DFT results

Compound & Space group & Theory & Result \\
\hline
C8H6Cl3NO & Pc & r2SCAN+rVV10 & stiffness coefficient c44 14.3 GPa; stiffness coefficient c55 7.1 GPa; stiffness coefficient c66 2.3 GPa; stiffness coefficient c15 -1.3 GPa; stiffness coefficient c25 2.0 GPa; stiffness coefficient c35 -1.0 GPa \\
NaBrCl₃ & P1 & r2SCAN+rVV10 & Bader volume averaged over Na sites 10.3 Å³; Bader volume averaged over Br sites 31.8 Å³; Bader volume averaged over Cl sites 30.2 Å³ \\